First-principles data

At the PBE+U level, Cd2MnVO6 [Cmcm] shows a length of lattice vector a of 8.804 Å, a b of 13.11 Å and a cell length c of 5.577 Å. At the PBE level, PdAuAgIn [R-3m] shows a length of lattice vector a of 4.664 Å, a cell length c of 22.94 Å, a D_calc of 12.13 g/cm³ and a mean NN distance of 2.850 Å. At the r²SCAN level, Hg2O [Pn-3m] (at 2 GPa) shows a length of lattice vector a of 5.131 Å, a D_calc of 10.25 g/cm³ and a mean NN distance of 2.222 Å. According to PBE, Hg2ZnSeTe2 [I-4m2] has a length of lattice vector a of 4.498 Å, a cell length c of 19.16 Å, a D_calc of 6.860 g/cm³ and a mean NN distance of 2.711 Å. According to rev-vdW-DF2, ordered Sn0.25Ge0.75Se [Pm] (uniaxial strain ε = -0.75% along [010]) has a length of lattice vector a of 4.447 Å, a b of 3.934 Å, a cell length c of 11.20 Å, a D_calc of 5.529 g/cm³, a mean NN distance of 2.615 Å and a minimum first-shell coordination distance d_min of Ge of 2.565 Å. Experimentally, unstrained SiO2 (hexagonal) has a density of 2.65 g/cm³ (298 K). Experimentally, unstrained SiO2 (tridymite, hexagonal P6322) has a = 5.05, c = 8.25 Å (high-temperature form, exists 350-465 C). At the PBE level, SiO2 [P6_322] (+2.4% (0001) biaxial strain) shows a length of lattice vector a of 5.234 Å, a cell length c of 8.587 Å, a D_calc of 1.959 g/cm³, a mean NN distance of 1.620 Å, a minimum first-shell coordination distance d_min of O of 1.616 Å and a longest O–X distance (X = first-shell neighbor) of 1.624 Å. According to PBE, ZrTiV2Co4Si4 [Pm] (-2% (001) biaxial strain) has a length of lattice vector a of 6.013 Å, a b of 3.586 Å, a cell length c of 7.060 Å, a D_calc of 6.426 g/cm³, a mean NN distance of 2.353 Å and a minimum first-shell coordination distance d_min of Si of 2.221 Å. At the r2SCAN+D3(BJ) level, Lu2Bi2AsCl [P3m1] shows a length of lattice vector a of 3.858 Å, a cell length c of 26.18 Å, a D_calc of 8.640 g/cm³ and a mean NN distance of 2.929 Å.